At the HSE12s+SOC level, Ti₂Ta₃WC₃ (space group P3m1) shows a density of states within about 0.2 eV of the Fermi level of 0.452 states/eV per atom.

According to PBEsol, Zn₂GaAl₂ (space group I4/mmm) has a density of states within about 0.2 eV of the Fermi level of 0.308 states/eV per atom, a Drude plasma energy (mean over directions) of 8.210 eV, a Drude plasma energy (in the basal plane) of 9.070 eV, a Drude plasma energy (along c) of 6.137 eV, a resistivity times mean free path, ρλ (mean over directions) of 9.498 10⁻¹⁶ Ω m² and a resistivity times mean free path, ρλ (in the basal plane) of 7.959 10⁻¹⁶ Ω m².

At the rSCAN level, Cu₂ZnPbS₄ (space group I4̄2m) shows a density of states within about 0.2 eV of the Fermi level of 0.261 states/eV per atom.

At the PBEsol level, ordered TiPdIn₀.₅Ga₀.₅ (space group P6̄m2) shows a density of states within about 0.2 eV of the Fermi level of 0.719 states/eV per atom, a Drude plasma energy (mean over directions) of 4.606 eV, a Drude plasma energy (in the basal plane) of 2.971 eV, a Drude plasma energy (along c) of 6.781 eV, a resistivity times mean free path, ρλ (mean over directions) of 10.20 10⁻¹⁶ Ω m² and a resistivity times mean free path, ρλ (in the basal plane) of 21.35 10⁻¹⁶ Ω m².